Computed values

Task: estimate the r²SCAN+rVV10 result for Cs4Pr6OsI13 (space group C2/m).
Answer: elastic tensor component C11 29.1 GPa, elastic tensor component C12 13.1 GPa, elastic tensor component C13 11.0 GPa, elastic tensor component C22 22.6 GPa, elastic tensor component C23 15.6 GPa and elastic tensor component C33 30.1 GPa